Computed values

crystal & system & functional & remark & result \\
\hline
otherwise H-covered Si(001)-2×1, with its top layer of Ge & reaction SiHCl* → Si* + HCl(g) (elimination from an adsorbed fragment; the group's Cl leaves with one of its own H atoms) bridging the two atoms of one dimer (Ge and Ge), 2.36 nm² cell & HSE06-D3(BJ)//r2SCAN+rVV10 with a CCSD(T) cluster correction & not checked against measurements & ΔE to the non-interacting products (reaction energy) 2.23 eV; ΔE$_{rxn}$ (adsorbed products, before desorption) 2.11 eV; E$_{des}$ of the gaseous product 0.12 eV \\
amorphous 2:1:2 indium-gallium-zinc oxide & 12 non-hydroxyl O atoms (those within 4 Å of the defect) at interstitial H (charge +1; as a hydroxyl; nearest metals In at 2.5 Å, Ga at 2.7 Å, In at 2.7 Å, In at 2.9 Å and Ga at 2.9 Å) & r2SCAN meta-GGA & not checked against measurements; a learned potential made the glass; without the cell's charged background, about 0.2 eV higher per unit of positive charge & initial-state ⟨E$_{B}$(defect) − E$_{B}$(no defect)⟩ for the O 1s level of the same atoms 0.13 eV \\
V_Si near the interface of SiO$_{2}$ on the polar faces of 4H-SiC & 1.3 Å into the 4H-SiC from interface 2, the C face, (000-1), of 4H-SiC against SiO2, at a site bonded to 4 C & HSE06 hybrid DFT & one site in one model; shallow levels aren't counted; the defect moves or rebonds away from this site & stable charge state at the VBM of 4H-SiC 2 e; thermodynamically stable charge state with the Fermi level at the 4H-SiC CBM -1 e \\
O vacancy defect near the interface of an amorphous SiO$_{2}$ film with a β-Ga$_{2}$O$_{3}$(010) substrate & 0.8 Å into the β-Ga2O3 from interface 1, total charge +1, reaction: H in the O vacancy → the vacancy + H on a nearby anion & HISS + transition-state theory with a kT/h prefactor & one path at one site in one model; may include a change elsewhere in the stack; not checked against measurements & common logarithm of the forward rate coefficient in s⁻¹, with zero-point correction, at 125 °C -11.5; common logarithm of the forward rate coefficient in s⁻¹, with zero-point correction, at 400 °C -1.3 \\